* Si(001)-2x1:Cl, reaction GeH4(g) + Cl* → GeH3* + HCl(g) (exchange with a surface group; the two bonds swap partners) at a surface Si atom, 2.36 nm² cell: transition-state theory on ωB97M-V//r²SCAN+rVV10 with a CCSD(T) cluster correction (remark: not checked against measurements) log₁₀ of the rate of crossing the barrier from the gas, per free site, in s⁻¹, at p = 1 Torr and T = 400 °C -11.0, log₁₀ of the rate of crossing the barrier from the gas, per free site, in s⁻¹, at p = 1 Torr and T = 600 °C -7.7, log₁₀ of the rate of crossing the barrier from the gas, per free site, in s⁻¹, at p = 1 Torr and T = 800 °C -5.6, log₁₀ of the rate of crossing the barrier from the gas, per free site, in s⁻¹, at p = 1 Torr and T = 1000 °C -4.1